First-principles data

According to PBEsol, Fe3VZr2 (R-3m) has a N(E) within ~0.2 eV of EF of 0.993 states/eV per atom, a spin polarisation of the electronic states near the Fermi level of -25.66 % and a largest atomic spin magnetic moment of 0.928 μB.
At the OFR2 level, ZnInCd3 (Cm) (on the lattice of ZnInGa3) shows a N(E) within ~0.2 eV of EF of 0.397 states/eV per atom.